## TiV6Mn2 (C2/m), (100) face, 4.4 Å film
GGA-PBEsol results
remark: doubtful
work function: 4.02 eV

## MgZr2Au3, (101)-cut slab, about 12 Å thick ({301} on the underlying tetragonal axes)
r²SCAN results
work function: 3.93 eV

## Sn3CuO4, isolated sheet
r²SCAN results
remark: doubtful
work function: 4.72 eV

## half-Heusler HoNiBi, (110) face, 4.5 Å film
PBEsol+SOC results
work function: 3.43 eV

## SrZn2Al2 (I4/mmm), (100) face, 8.4 Å film
TM results
work function: 3.66 eV

## LaAg3Sb2 (P-3m1), (10-10) surface, 4.0 Å film
GGA-PBEsol results
work function: 4.06 eV

## Rh4Cu (I4/m), (110) face, 12.6 Å film
rev-vdW-DF2 results
work function: 5.08 eV

## MgCoGe (P4/nmm), (100) surface, 13.4 Å film
r²SCAN results
work function: 4.32 eV

## Au2Al (I41/amd), (001) face, 17.1 Å film
v2-sregTM results
work function: 4.63 eV

## IrRh4, (110)-cut slab, about 8 Å thick ({210} on the underlying cubic axes), with Co for the outermost Rh
mBEEF results
work function: 4.60 eV

## Ta2Co2Al (P4/mbm), (100) face, 6.8 Å film
r²SCAN results
work function: 4.19 eV

## Au2SnBi (Pmmn), (100) face, 8.8 Å film
HSE results
work function: 4.32 eV

## FePtPdNi (I-4m2), (100) surface, 7.6 Å film
HSE results
work function: 4.64 eV

## ZrNiAl (P-62m), (10-10) face, 5.9 Å film
GGA-PBEsol results
work function: 3.66 eV

## MoCu (P4/mmm), (110) face, 7.2 Å film
GGA-PBEsol results
work function: 4.38 eV

## ordered Hf0.8Zr0.2S1.6Te0.4, neutral S monovacancy (site 2 of 4) in a sheet, 30-atom cell
GGA-PBEsol results
work function: 4.85 eV